Simulation summary

| crystal | symmetry | functional | remark | result |
|---|---|---|---|---|
| Si4S7O | P1 | r2SCAN+D3(BJ) | - | volume 20.7 Å³ per atom |
| VMoNi10 | #2 | DFT (LDA) | doubtful: it includes the strain energy of another functional's geometry | energy of mixing from VNi5 and MoNi5 in the C2/m structure 0.710 meV/atom |